Simulation summary

| compound | symmetry | system | theory | remark | result |
|---|---|---|---|---|---|
| Ca$_{4}$CoNi$_{3}$O$_{4}$ (calcium cobalt nickel oxide) | Fmmm, No. 69 | - | HISS | - | computed band gap 0.0 eV |
| intermetallic YSc$_{4}$Pd$_{5}$ | P4/mmm, No. 123 | - | r2SCAN | - | cell volume per atom 19 Å³ per atom |
| GeSi7 | Pmm2 | As substituting for Si (site 2 of 5), 1 in 28 | r2SCAN+rVV10 | - | computed largest gap near E$_{F}$ 0.367 eV; computed gap between the highest occupied and lowest unoccupied levels 0.000 eV |
| K$_{2}$PdS$_{2}$ (potassium palladium sulfide) | Immm, No. 71 | (100) slab, film 10.8 angstroms in thickness | r2SCAN+D3(BJ) | - | E$_{vac}$ − E$_{VBM}$ 2.9 eV |
| Pb$_{8}$Se$_{3}$Te$_{5}$ | Pmm2, No. 25 | neutral Te vacancy (V$_{Te}$) (site 1 of 3), vs. pure elements, 32 atoms/cell | PBEsol | - | formation energy 2.0 eV |
| Nb2RuIr3 | P2/m | - | r2SCAN | - | cell volume per atom 15 Å³ per atom |
| In$_{6}$AsSb$_{5}$ | C2, No. 5 | - | r2SCAN | - | lattice parameter a 6.485 Å; cell parameter along the b axis 19.43 Å; cell length c 6.484 Å |
| Ba$_{2}$CuO$_{2}$F$_{2}$ | I4/mmm, No. 139 | neutral Ba vacancy (V$_{Ba}$), vs. pure elements, 35 atoms/cell | r2SCAN | - | formation energy 6.6 eV |
| intermetallic MoCr$_{2}$ | P6$_{3}$/mmc, No. 194 | (10$\bar{1}$0) slab, film 8.2 angstroms in thickness | r2SCAN | - | surface energy σ 3.2 J/m² |
| BaPtBi | P-6m2 | K substituting for Ba, 1 in 8 | PBEsol | - | density of states within about 0.4 eV of the Fermi energy 0.615 states/eV per atom |
| Pb3O4 | Pbam | Ni substituting for Pb (site 1 of 2), 1 in 12 | HSE06 | doubtful: it includes the strain energy of another functional's geometry | energy of substitution 1.6 eV |
| BeCu$_{2}$I$_{4}$ (beryllium copper iodide) | I$\bar{4}$2m, No. 121 | (101) slab, film 15.8 angstroms in thickness | HSE06 | - | E$_{vac}$ − E$_{VBM}$ 6.2 eV |